LiMgH3 (R3c), +2.25% shear strain between [11-20] and [1-100] by M08-SO => theoretical smallest direct gap 8.005 eV
Zr2Pd3Ag (P4mm, tetragonal) by LDA => density of states within about 0.2 eV of the Fermi level 0.360 states/eV per atom